- hexagonal CeNi5 in #191, at 12 GPa, initial structure Imm2: DFT-PBEsol density of electronic states g(E) within roughly 0.4 eV on either side of the Fermi level 1.177 states/eV per atom, spin polarisation in the vicinity of the Fermi level -13.31 %, max. atomic spin moment ms 0.199 Bohr magnetons, enthalpy relative to the P6/mmm phase -0.020 meV per atom
- monoclinic ordered NbWAs1.5P2.5 in #8, uniaxially strained by +2% along [010]: DFT-r2SCAN (remark: doubtful: the average over energy may be far from the value at the Fermi level itself, and can even change the other way) density of electronic states g(E) within roughly 0.4 eV on either side of the Fermi level 0.298 states/eV per atom
- trigonal S10Sn4Ta in #164, uniaxially strained by -0.8% along [1-100]: DFT (LDA) density of electronic states g(E) within roughly 0.4 eV on either side of the Fermi level 0.169 states/eV per atom
- orthorhombic Hf2O8TiV in #47, with the lattice vectors of TiHf2NbO8: DFT-PBE density of electronic states g(E) within roughly 0.4 eV on either side of the Fermi level 0.200 states/eV per atom, spin polarisation in the vicinity of the Fermi level 98.95 %, max. atomic spin moment ms 1.180 Bohr magnetons